DFT results

Calculations on a neutral oxygen self-interstitial in TiLaO₃ [R3̄c] (30 atoms/cell) with PBEsol yield a density of states within about 0.4 eV of the Fermi level of 0.358 states/eV per atom.

With r²SCAN, we obtain for bromine substituting for selenium in Ag₂BeGeSe₄ [I4̄] (1 of 16 replaced) a computed widest gap near the Fermi level of 0.398 eV and a computed gap between filled and empty levels of 0.398 eV.

Calculations on YNi4In [F-43m] with r²SCAN+rVV10 yield a density of states within about 0.4 eV of the Fermi level of 0.736 states/eV per atom.

With HSE12, we obtain for lead substituting for antimony in a sheet of GeSbTe₃ (1 of 8 replaced) a work function of 5.2 eV.

Calculations on aluminum substituting for silicon (4-fold site) in ZnIr₄Ca₂Si₃ [P4̄m2] (1 of 9 replaced) with r²SCAN yield a substitution energy of -0.1 eV.

Calculations on a (101̄0)-oriented Fe₅Si surface [P3̄m1] (thickness t = 13.6 Å) with HSE06 (remark: doubtful) yield a work function of 4.1 eV.

Calculations on In4Sc2Ag5Pd [I4mm] with vdW-DF-cx yield a computed band gap of 0.0 eV.

With r²SCAN, we obtain for a neutral Ti vacancy (8-fold site) in Ti2Pd2Ni2InAl [P-4m2] (32-atom cell, from the pure elements) a formation energy of 2.2 eV.

Calculations on a (1 0 0)-oriented Be₂SrPAs surface [I4mm] (thickness t = 3.7 Å) with TASK (remark: doubtful: the cells may differ in a second way, such as a distortion that only some of them made, so their differences needn't come from the stated change) yield a computed band gap of 2.3 eV.

With HSE06, we obtain for Zn substituting for In in Ti2NbIn [Fm-3m] (1 in 8) a substitution energy of 0.6 eV.

Calculations on a (0 1 0)-oriented Pd₃Sb₂ surface [Ibam] (thickness t = 10.9 Å) with HSEsol yield a work function of 4.7 eV.

With LC-ωPBE, we obtain for vanadium substituting for tungsten in WN₂ [Fd3̄m] (25% V doping) a computed gap between filled and empty levels of 0.000 eV.